{"formula": "LaAlO3 in the amorphous state", "case": "one He atom", "xc": "PBE0-D3(BJ) on r²SCAN+rVV10 geometries", "remark": "not checked against measurements; a learned potential made the glass; in some cells a lower site may be missing", "E_sol (most stable site, vs. free gas, < 0 if bound, median of 5 cells) [eV]": 0.17}
{"formula": "GeO2 in the amorphous state", "case": "one Ar atom", "xc": "rev-vdW-DF2 on r²SCAN+rVV10 geometries", "remark": "not checked against measurements; a learned potential made the glass", "E_sol (most stable site, vs. free gas, < 0 if bound, median of 5 cells) [eV]": -0.21}
{"formula": "As2Se3 in the amorphous state", "case": "one HF molecule", "xc": "rev-vdW-DF2 on r²SCAN+rVV10 geometries", "remark": "not checked against measurements; a learned potential made the glass", "E_sol (most stable site, vs. free gas, < 0 if bound, median of 5 cells) [eV]": -0.49}